Simulation summary

Within PBE0-D3(BJ), gaseous Ga(tBu)3 is found to have a Ga-C distance (centre to ligand) of 2.016 Å, an intrinsic atomic orbital charge on the central Ga of 0.76 e and a Bader charge on the central Ga of 1.24 e.